First-principles data

LDA run on TiTe2 [P63mc], sheet, 2 layers finished: N(E) within ~0.2 eV of EF = 0.499 states/eV per atom
HSE06 run on orthorhombic La₄GeTe₃ [Cmmm], S_Te center (site 2 of 2), 1 out of 12 finished: substitution energy = -0.86 eV
r2SCAN run on hexagonal Hf₂CSb [P6₃/mmc], (112̄0) facet, d_slab = 6.8 Å finished: WF = 3.88 eV
PBEsol run on rhombohedral KIO₃ [R3] finished: calculated widest band gap in the vicinity of the Fermi level = 2.567 eV, calculated energy separation between the highest filled and lowest empty states = 2.567 eV; vs experiment: KIO3 (P1): optical gap = 4.02 eV (single crystal, 298 K, optical absorption edge)
HSEsol run on LiNbO3-type MgSnO₃, (112̄0) facet, d_slab = 7.9 Å finished: electron affinity χ = 5.15 eV
LDA run on orthorhombic Ge₆Se₅S [Imm2] finished: N(E) within ~0.4 eV of EF = 0.104 states/eV per atom
LDA run on 2H-MoTe2 [P63/mmc], La substituting for Mo, 1 in 8 (remark: doubtful: it includes the strain energy of another functional's geometry) finished: substitution energy = 0.60 eV
HSE06 run on orthorhombic Rh₅Si₃ [Pbam] finished: formation energy from the elements = -0.98 eV per atom